decomposition of CH3CH2OH* to CH3CH2O* + H* on the (110) surface of molybdenum precovered with ethylbenzene at 1.7 molecules per square nanometer, 1.75 nm² cell, PhEt: ethylbenzene by optB88-vdW//rev-vdW-DF2 (remark: the same calculation in rev-vdW-DF2 missed its lab check on clean surfaces' barriers; the search may have missed a lower arrangement of the layer) -> Ea from the adsorbed reactant 0.18 eV, reverse barrier height, Eb,rev, from products at infinite separation on the surface 1.81 eV